Simulation summary

| Compound | Case | Method | Remark | Result |
|---|---|---|---|---|
| (100) face of β-ZrF4 | reaction Zr(acnac)2* + 2 F* → Zr vacancy + ZrF2(acnac)2(g) (acnac = 4-iminopent-2-en-2-olate) at a top Zr atom (originally bonded to 6 F), 1.54 nm² cell | r2SCAN+rVV10 | not checked against measurements; a state may be metastable; crowded by its periodic images | energy to desorb the etch product 4.08 eV |
| non-crystalline ZrF4 | reaction Zr* + 4 F* + 2 SiI4(g) → Zr vacancy + ZrF2I2(g) + 2 SiFI3(g) at a top Zr atom (originally bonded to 6 F), 1.39 nm² cell | RPBE//r2SCAN+rVV10 | r2SCAN+rVV10 missed its lab check on which materials etch; one site of one small amorphous model | overall energy of reaction per atom etched 1.09 eV |
| amorphous Ga2O3 (a-Ga2O3) | Ga atom (bonded to 4 O; 3.32 Å from the defect) at an O vacancy holding one H (charge +1; as H on metal; the missing O was bonded to 3 Ga; nearest metals Ga at 1.8 Å, Ga at 2.1 Å, Ga at 2.4 Å, Ga at 3.2 Å and Ga at 3.5 Å) | HSE06 on r2SCAN geometries | such values missed their lab check; a learned potential made the glass | C_Q (e²qQ/h) of ⁷¹Ga -7.9 MHz |
| ScF3(100) at its fivefold site | ligand transfer F* + SiHCl(CH3)2 → Cl* + SiHF(CH3)2, which hands Cl to a top Sc atom (originally bonded to 5 F), 1.62 nm² cell | ωB97M-V//r2SCAN+rVV10 | r2SCAN+rVV10 missed its lab check on barriers; a lower path may exist; a more strongly bound state lies off this path | max_(i<j) (E_j − E_i) along the reaction path, including desorption 0.71 eV |
| reaction Al(CH3CH(CH2)CH3)I2* → Al(CH3CH(CH2)CH3)I* + I* on Al-terminated D023-ZrAl3(110) | - | harmonic transition-state theory on rev-vdW-DF2 | this method missed its lab check on barriers; no saddle was found on the path; a reactant or product has no intact minimum | log10 k_b (s⁻¹ per site, unit coverages) at 300 °C 10.4 |
| amorphous Si2N2O surface bearing 1.7 NH2 groups, 3.4 OH groups and 3.4 NH groups per square nanometer | etch step (*N)(*O)2SiF + HF(g) + HF(g) → (*N)(*O)SiF2 + *OH + HF(g) (HF breaking the Si-O back bond, with a second HF as the proton's relay), at the Si that starts bonded to F at 1.59, O at 1.62, O at 1.62 and N at 1.70 Å, whose 1.62 Å bond breaks, 1.18 nm² cell | transition-state theory on rev-vdW-DF2//r2SCAN+rVV10 | r2SCAN+rVV10 missed its lab check on barriers; its edge-sharing tetrahedra may be unusually reactive; one patch of a glass that a learned potential made; one site of one small amorphous model; the surface is metastable, as it has a lower form | decadic logarithm of the barrier-crossing rate constant in s⁻¹ from the adsorbed state at 25 °C -8.1; decadic logarithm of the barrier-crossing rate constant in s⁻¹ from the adsorbed state at 250 °C 0.5; decadic logarithm of the barrier-crossing rate constant in s⁻¹ from the adsorbed state at 600 °C 5.1 |
| elementary step (CH3)2NNH2* → N(CH3)2* + NH2* on Mo(110) at an I precoverage of 5.3 nm⁻² | 1.12 nm² cell | optB88-vdW//rev-vdW-DF2 | the same calculation in rev-vdW-DF2 missed its lab check on clean surfaces' barriers; the barrier may be too high, as the path starts above the reactants' lowest state; the layer rearranges into a higher form than its reference, and a lower one may exist | forward barrier E_a,fwd, referenced to the adsorbed reactant 0.76 eV; transition-state energy relative to that on the clean surface, both referenced to the gas phase 1.25 eV |
| cubic AlP | Cr-for-Al substitution, charge +1, 2 unpaired electrons, no free-carrier scattering | r2SCAN + T-matrix and Boltzmann transport | this method missed its lab check on dopants that give free carriers; the defect's scattering is probably a little low; leaves out scattering by the defect's spin or reorientation | phononic thermal conductivity at 300 K with 1 × 10¹⁷ defects per cubic centimeter 106 W m⁻¹ K⁻¹; lattice thermal conductivity (LTC) with 1 × 10^18 defects/cm^3 at T = 300 K 105 W m⁻¹ K⁻¹; κ_L at 300 K with 1 × 10¹⁹ defects/cm³ 98.2 W m⁻¹ K⁻¹; phonon thermal conductivity at 300 K and a defect density of 1 × 10²⁰ cm⁻³ 67.0 W m⁻¹ K⁻¹; lattice thermal conductivity at 300 K for a defect concentration of 1 × 10²¹ cm⁻³ 28.2 W m⁻¹ K⁻¹ |
| sapphire (Al2O3) | F–Cl complex (F_O–Cl_O), charge +1, spin 1/2, about C1 symmetry, nucleus: O with 4 Al at 1.87 to 1.99 Å, 3.9 Å from the atom with the most spin | HSE06 | this charge is never the stable one; the sign means little, as η is near 1 | nuclear quadrupole coupling constant of ¹⁷O 2.61 MHz; electric field gradient asymmetry parameter 0.96 |
| m-ZrO2 | Rh-for-Zr substitution, charge -2, spin 1/2, about C1 symmetry, nucleus: Zr with 7 O at 1.98 to 2.27 Å, 3.26 Å from the atom with the most spin | HSE06 | not checked against measurements; this charge is never the stable one | quadrupolar coupling constant of ⁹¹Zr -35.5 MHz; electric field gradient asymmetry parameter 0.64 |
| dissociation of adsorbed CH2NH2 into adsorbed CH2NH and H on Ni/Si-terminated NiSi(010) (b < a < c setting) | - | harmonic transition-state theory on rev-vdW-DF2 | this method missed its lab check on barriers | base-10 logarithm of the forward reaction rate constant in s⁻¹ at 200 °C 5.5; base-10 logarithm of the forward reaction rate constant in s⁻¹ at 300 °C 6.8; base-10 logarithm of the forward reaction rate constant in s⁻¹ at 400 °C 7.8; log10 k_b (s⁻¹ per site, unit coverages) at 300 °C 4.1 |
| β-Si3N4(0001) (NH2: 6.0 nm⁻², NH: 6.0 nm⁻²) | band of the symmetric N-H stretch of NH2 bonded to Si (one mode per cell) at the reacting site after the step N-H* + Hf(NMe2)4 → N-Hf(NMe2)3* + HNMe2, 1.5 nm² cell | rev-vdW-DF2 | such values missed their lab check in r2SCAN+rVV10; the product may have lower forms | ω_harm 3377 cm-1 |